{"compound": "La2MoO6", "space_group": "I-42m", "method": "HSE06", "net magnetic moment μ [μ_B/atom]": 0.00}
{"compound": "F5GaMg", "space_group": "P1, triclinic", "method": "r²SCAN0", "formation energy [eV per atom]": -3.36}
{"compound": "Mg2MoO4", "space_group": "P4122, tetragonal", "method": "r²SCAN+U", "r2SCAN+U BTE phonon MFP at 50% thermal conductivity accumulation at room temperature [nm]": 96.0, "four-phonon scattering fraction for heat-carrying modes at room temperature from the Boltzmann transport equation with r2SCAN+U [%]": 3.0, "enhancement of lattice thermal conductivity by isotopic purification at room temperature (r2SCAN+U) [%]": 3.4}
{"compound": "cubic BaO3Sn", "space_group": "Pm-3m, cubic", "method": "r²SCANh", "formation energy [eV per atom]": -2.46}
{"compound": "AgHg2InSe4", "space_group": "I-42m", "system": "temperature: 300", "method": "Boltzmann equation in the hybrid HSE06", "mean frequency-normalised phonon linewidth at room temperature from HSE06 Boltzmann transport [%]": 4.75, "ratio of coherences' conductivity κ_C to total lattice thermal conductivity at room temperature (Boltzmann equation, HSE06) [%]": 9.77}
{"compound": "AsBr2Na5Se4", "space_group": "Amm2, orthorhombic", "system": "(102)-oriented surface", "method": "r²SCAN+rVV10", "surface energy σ [J m-2]": 0.33}
{"compound": "F6SiSr", "space_group": "R-3m, rhombohedral", "method": "an optimally tuned hybrid (PBE-based)", "optimally tuned α_SR [%]": 46.1, "quadratic spread of the Wannier function used to tune the functional [Å²]": 0.55}
{"compound": "Ga4SiSb2Te", "space_group": "I-42m", "method": "r²SCAN+rVV10", "phononic thermal conductivity κ_ph parallel to the crystallographic a axis at room temperature from the BTE at the r2SCAN level [W/(m K)]": 13.92, "b-axis lattice thermal conductivity at room temperature from the Boltzmann transport equation with r2SCAN [W/(m K)]": 13.92, "lattice thermal conductivity along the c axis at room temperature (BTE, r2SCAN) [W/(m K)]": 11.92, "r2SCAN BTE mean free path Λ_50 at 50% thermal conductivity accumulation at room temperature [nm]": 131.9, "directionally averaged lattice thermal conductivity κ_l at room temperature for a monoisotopic composition (Peierls–Boltzmann equation, r2SCAN) [W/(m K)]": 13.58, "four-phonon contribution to the total scattering rate of heat-carrying phonons at room temperature (BTE, r2SCAN) [%]": 11.9}